Q: What does r2SCAN give for Hf$_{8}$B$_{4}$O$_{3}$ (#166)?
A: The B$_{0}$ is 176 GPa.